First-principles data

Q: What does SevenNet-l3i5 (machine-learned potential) give for scheelite lutetium niobate (space group I4$_1$/a, #88)?
A: The average volume per atom is 12.2 A^3/atom.

Q: What does r²SCAN give for PbAsO$_2$I (space group Cmcm, #63)?
A: The ω$_{max}$(Γ) of the simulation cell is 586.3 cm-1.

Q: What does r2SCAN+D3(BJ) give for Zn2SnSiN4 (space group I-4) (-1% biaxial strain in the (001) plane)?
A: The strain energy E$_s$ is 1.664 meV/atom and the mean in-plane stress σ$_∥$ (positive = tensile) is -2.319 GPa.

Task: estimate the GGA-PBEsol result for Ru$_6$GeSi$_2$ (space group P-62m, #189).
Answer: compression modulus 264 GPa

Task: estimate the GGA-PBEsol result for MnAg$_2$ (space group P4/nmm, #129) (remark: not the ground state).
Answer: lowest optical phonon frequency at Γ (imaginary shown as negative) 67.56 cm-1

Task: estimate the MACE-MPA-0 (machine-learned potential) result for La$_2$CaAl (space group P4mm, #99).
Answer: formation enthalpy -0.12 eV/atom

Task: estimate the OFR2 result for CdAg$_2$TiS$_4$ (space group I-4, #82).
Answer: formation enthalpy -0.73 eV/atom

Task: estimate the PET-MAD-S 1.6 (machine-learned potential) result for TiTaCuC (space group R3m, #160) (remark: without LO-TO splitting).
Answer: highest-frequency Γ mode without LO–TO splitting 663 cm-1

Task: estimate the OFR2 result for Mn$_2$SnS$_4$ (space group Cmmm, #65) (shear strain of +0.75% between the [010] and [100] directions).
Answer: net spin moment 0.00 μB per atom

Task: estimate the r²SCAN result for TaRuO$_4$ (space group Cmmm, #65).
Answer: formation enthalpy -2.14 eV/atom

Q: What does GGA-PBEsol give for In2SeBrCl3 (space group Fmm2)?
A: The average volume per atom is 30.2 A^3/atom.

Task: estimate the r²SCAN result for ZrIn3 (space group I4/mmm) (+2.4% biaxial strain in the (001) plane).
Answer: density of states within about 0.2 eV of the Fermi energy 0.393 states/eV per atom, average band velocity magnitude at E$_F$ 5.997 10⁵ m/s, strain energy E$_s$ 14.59 meV/atom and mean in-plane stress σ$_∥$ (positive = tensile) 4.000 GPa